At the HSE06 hybrid DFT level, AgGaSeS in Cc shows a formation energy per atom of -0.6 eV atom⁻¹.
At the r2SCAN meta-GGA level, HgPr₂O₂ in I4/mmm shows a bulk modulus K of 70 GPa.
At the PBEsol, with HSE06's band energies level, AgAl3As2Se2 in P-4m2 shows an acoustic phonon contribution to electron resistivity (to the nearest 5%) of 0.00 %, an electron momentum scattering time of 92 fs, a μ_n from full matrix elements, maximum over axes of 940 cm2/V·s, a magnitude of the Seebeck coefficient at an electron concentration of 10¹⁸ cm⁻³ in that model of 230 μV/K, a conduction-band density-of-states mass from the HSE06 band structure of 0.16 m_0 and a ρ_acoustic/ρ_total for holes, to the nearest 5% of 5 %.
According to r2SCAN meta-GGA, Mo₃V₃Si₂ in R32 has a r2SCAN resistivity of a square wire of width 8 nm at room temperature, including any spin-orbit correction of 53.7 micro-ohm cm, a Drude scattering time τ at room temperature of 12.8 fs, a ρ_ph(77 K) from Ziman's formula (r2SCAN, with any SOC correction) of 3.03 micro-ohm cm, a r2SCAN plasma frequency of 3.10 eV, a (1/ρ)(dρ/dT) of the phonon-limited resistivity at room temperature in r2SCAN with any SOC correction of 0.406 % per K and a r2SCAN electrical resistivity anisotropy ratio (max/min, including any SOC correction) of 1.08.
At the r2SCAN meta-GGA level, η-Fe₃Nb₃N in Fd3̄m shows a formation energy per atom of -0.5 eV atom⁻¹.
At the r²SCAN with independent particles and HSE06's gap, where absorption reaches 1 per μm level, BeCu₂GeSe₄ in I4̄2m (remark: by direct transitions alone, 0.05 eV above the indirect gap) shows a photon energy at α = 1 × 10⁴ cm⁻¹ of 0.88 eV.
According to linear response in r²SCAN, In₃Se₂S₂ in C2/m has an electron-phonon mass enhancement parameter λ at the r2SCAN level, after any spin-orbit coupling correction of 0.67.
At the r²SCAN+U with the gap of HSE06, with independent particles level, V₃Ru₂AgO₁₂ in P1̄ shows a film k at 248 nm of 1.17 and a film refractive index at 248 nm of 2.17.
According to r²SCAN+rVV10, ScAsS in Pnma has a shear modulus of 64 GPa and a Young modulus of 159 GPa.
According to r2SCAN meta-GGA, the (101) surface of ReK₄O₅ in I4 (remark: perhaps lowered by a distortion) has a surface energy per unit area of 0.3 J/m^2.
According to G0W0 with the Wannier-Mott model (from r²SCAN), Al₅As₃S₃ in Cm (remark: with the binding by the Wannier-Mott model) has a calculated G0W0+BSE optical gap of 2.86 eV and a lowest G₀W₀-BSE excitation energy at Q = 0 of 2.86 eV.
According to r²SCAN+rVV10, Sn₃In₂K in P3̄m1 has a calculated band gap of 0.0 eV.
At the Boltzmann equation in r²SCAN, with Sn's mass set to 72.6 level, chalcopyrite zinc tin phosphide in I4̄2d (temperature: 300, mass of: Sn, mass: 72.6) shows an orientation-averaged phonon thermal conductivity at room temperature from the Boltzmann transport equation using r²SCAN and a modified mass for one element of 37.51 W/(m·K), a phonon thermal conductivity κ_ph in the highest-κ direction at room temperature, from the Boltzmann equation with r2SCAN and a modified mass for one element of 37.61 W/(m·K), a κ_lat along the lowest-conductivity axis (T = 300 K, BTE, r²SCAN, mass of one atomic species changed) of 37.32 W/(m·K), a κ_lat anisotropy ratio (max/min) at room temperature from the r2SCAN phonon BTE with mass substitution on a single element of 1.01, a mean phonon thermal conductivity of the isotopically pure crystal at room temperature from the Boltzmann transport equation in r2SCAN, with the mass of one element altered of 40.53 W/(m·K) and an average frequency-normalised phonon broadening at room temperature from Boltzmann transport in r2SCAN with a modified mass for one element of 0.71 %.
According to r2SCAN meta-GGA, dicalcium manganate in I4/mmm has a formation energy per atom of -2.8 eV atom⁻¹.
According to r2SCAN meta-GGA, ordered Zr₀.₅Ti₁.₅InN in P3m1 has a formation energy per atom of -1.2 eV atom⁻¹.
At the r²SCAN, from the Fermi surface level, Sn₃GaBa₄ in Pmm2 shows a mean plasma frequency of 1.75 eV.
According to ensemble Monte Carlo (on r²SCAN's valleys corrected by HSE06), AlInZn₃Se₆ in R3 has an average electron velocity over the first 50 nm at 20 kV/cm of 0.76 10⁷ cm/s and a v_drift (electrons, F = 20 kV/cm) of 0.915 10⁷ cm/s.
At the r2SCAN meta-GGA level, the (010) surface of AlSb₃O₆ in Cmc2₁ shows a valence band maximum below the vacuum level of 6.4 eV.
At the r2SCAN meta-GGA level, Al₅Cu₂Zr in I4/mmm shows a V/N of 15 A^3/atom.
At the r2SCAN meta-GGA level, La₃SiTe₂ in Fddd shows a minimum over directions of the r2SCAN phonon-limited resistivity ρ at room temperature of 33.22 micro-ohm cm.
According to r2SCAN meta-GGA, La-123 (La-123) has a bulk modulus K of 124 GPa.
According to Boltzmann equation in r²SCAN, InRb₂Ge₄As₇ in Cm (remark: without scattering by electrons) has an average κ_L at room temperature (BTE, r2SCAN) of 1.32 W/(m·K).
According to r2SCAN meta-GGA, double perovskite MnMgLa₂O₆ has a maximum local magnetic moment of 2.47 μB, a magnetisation μ_0M of 0.00 T and an energy of the lowest non-ferromagnetic order relative to the ferromagnetic state of -5 meV per magnetic atom.
At the the Bethe-Salpeter equation (on r²SCAN's bands) level, tetragonal BTO shows an E_b^BSE (lowest singlet exciton) of 0.302 eV, a singlet–triplet exchange splitting of the lowest exciton of 20.7 meV, a f_osc (first bright exciton, optimal polarization) of 2.5 per nm³, a total oscillator strength of the lowest bright exciton of 1.70 per nm³, an energy of the first non-dark singlet exciton relative to the lowest singlet of 0.000 meV and a splitting between the lowest singlet and the lowest bright exciton of 0.000 meV.